* otherwise H-covered Si(110), band of the symmetric Si-Cl stretch of Cl bonded to Si (mixed with the Si-Si stretch of Si bonded to three Cl and Si; one mode per cell) at the reacting site after the step SiHCl3(g) → SiCl3* + H* (at two bonded surface atoms (bare Si and bare Si)), 1.3 nm² cell: rev-vdW-DF2 (remark: not checked against measurements; the product may have lower forms) integrated IR absorption intensity per cell, polarised along the surface normal 35 km/mol
* SiO2(101) (α-cristobalite, 4.9 single silanols/nm²), band of the Si-O stretch of O bonded to Hf and Si (mixed with the Hf-O stretch of O bonded to Hf and Si; one mode per cell) at the reacting site before the step O-HfCl3* + NH3 → O-HfCl2(NH2)* + HCl (earlier: HfCl4 binds at O-H and loses Cl as HCl), 1.6 nm² per periodic cell: DFT (PBEsol) (remark: not checked against measurements) integrated IR absorption intensity per cell, polarised along the surface normal 340 km/mol
* (2×1)-reconstructed Ge(100) surface with each dimer atom capped by a single H, band of the Ge-H stretch of GeH bonded to three Ge (one mode per cell) at the reacting site before the step Ge-H* + HfCl4 → Ge-Cl* + HfHCl3, 1.3 nm² per periodic cell: DFT (PBEsol) (remark: not checked against measurements) integrated IR absorption intensity per cell, polarised along the surface normal 22 km/mol
* (-111)-oriented monoclinic HfO2 with a bare surface, band of the symmetric C-H stretch of CH3 bonded to N (one mode per cell) at the reacting site after the step SiMe3(NMe2) → SiMe3* + NMe2*, 1.3 nm² per periodic cell: DFT (PBEsol) (remark: not checked against measurements; the product may have lower forms) integrated IR absorption intensity per cell, polarised along the surface normal 22 km/mol
* β-Si3N4(0001) with 6.0 NH2 and 6.0 NH per nm², band of the antisymmetric N-H stretch of weakly hydrogen-bonded NH2 bonded to Si (3 modes per cell) at the reacting site before the step N-H* + Si(nPr)Cl3 → N-Si(nPr)Cl2* + HCl, 1.5 nm² cell: r²SCAN+rVV10 (remark: not checked against measurements) integrated IR absorption intensity per cell, polarised along the surface normal 11 km/mol
* amorphous Al2O3 surface with 7.2 fluorine atoms per square nanometer, band of the Al-F stretch of F bonded to Al (the higher in wavenumber of 2 such; one mode per cell), 1.1 nm² per periodic cell: DFT (PBEsol) (remark: not checked against measurements; one small patch, and a learned potential made the glass; rough, from few k-points) per-cell infrared absorption intensity summed over x and y in the surface plane 130 km/mol
* GaN(0001) with Ga on-top site coverages θ(NH2) = 0.75 and θ(NH3) = 0.25, band of the antisymmetric N-H stretch of weakly hydrogen-bonded NH2 bonded to Ga (the higher in wavenumber of 2 such; 3 modes per cell), 1.0 nm² per periodic cell: DFT (PBEsol) (remark: not checked against measurements; the slab has an unscreened polarization field) integrated IR absorption intensity per cell, polarised along the surface normal 0.3 km/mol